First-principles data

KTlCl₂ (110) surface (Fm3̄m), thickness t = 5.3 Å by LDA => EA 2.15 eV
SrI₂ (R3̄m), two-dimensional crystal, 2 monolayers by HSE06+D3 => EA 2.35 eV
Ag2PdO2 (C2/m), (110) surface, 11.3 Å film by r²SCAN => EA 5.36 eV
TiGeO₄ (100) surface (I4̄m2), thickness t = 7.4 Å by r²SCAN => EA 4.16 eV
SrCaHgAs₂ (110) surface (Cmc2₁), thickness t = 12.7 Å by GGA-PBEsol => EA 2.56 eV
Rb₂PdN₂O₄Cl₂ (100) surface (Cmce), thickness t = 7.6 Å by HSE06 => EA 2.65 eV
Sn₂OFBr (110) surface (Cmme), thickness t = 5.1 Å by GGA-PBEsol => EA 2.84 eV
Li₂PbO₃, (010)-oriented film, thickness of about 14 Å, with substitution of the outermost Pb by Zr by HISS+SOC => EA 4.53 eV
BaWN₃ (110) surface (C2/m), thickness t = 14.9 Å by mBEEF => EA 1.30 eV
ordered W₀.₅Mo₀.₅S₀.₅Se₁.₅ (P2₁/m), two-dimensional crystal, thickness 1 layer by rev-vdW-DF2 (remark: doubtful) => EA 4.11 eV
14H-PbI₂ (P3m1), two-dimensional crystal, 3 monolayers by HSE06 => EA 3.65 eV
SrSnO₃ (110) surface (Cmcm), thickness t = 12.2 Å by HISS => EA 2.02 eV
Hf5S6Se4 (C2/m), sheet, 2 layers by r2SCAN+D3(BJ) => EA 5.04 eV
LuOBr (R3̄m), two-dimensional crystal, 2 monolayers by MS0 => EA 3.09 eV
CuGeO₃, two-dimensional crystal by r2SCAN+rVV10 => EA 5.66 eV
PtBiSe (P213), (001) surface, 6.4 Å film by r²SCAN => EA 4.27 eV
In₂GaAsSb₂ (100) surface (I4̄m2), thickness t = 6.6 Å by r²SCAN => EA 4.45 eV
Tl₂ZrF₆ (101̄0) surface (P3̄m1), thickness t = 21.0 Å by AM05 => EA 1.99 eV
Sn₃S₅Se (P31m), two-dimensional crystal, 2 monolayers by LDA (remark: doubtful) => EA 5.29 eV
Ag₃Br₂Cl₂ (100) surface (P1̄), thickness t = 7.8 Å by vdW-DF2 => EA 6.61 eV
CsSrBr₃ (112̄0) surface (R3c), thickness t = 16.7 Å by r²SCAN => EA 1.98 eV
SrPSe3 (P21/c), (110) surface, 9.2 Å film by HSE12 => EA 4.94 eV
YLuO3 (R-3), (0001) surface, 9.9 Å film by HSEsol => EA 0.85 eV
ZnSe (112̄0) surface (R3m), thickness t = 10.0 Å by optB88-vdW => EA 3.79 eV [experiment: ZnSe (F-43m): electron affinity 4.09 eV (approximate value)]